Calculated properties

PBE run on trigonal ordered Cd0.5Zn0.5Se (11-20) (P3m1, #156), t_film = 4.1 Å finished: electron affinity χ = 3.2 eV
LDA run on MgO (Fm-3m), (001) surface, 8.3 Å film finished: electron affinity χ = 1.8 eV; vs measured: MgO (rocksalt, Fm-3m): electron affinity = 0.85 eV (300 K)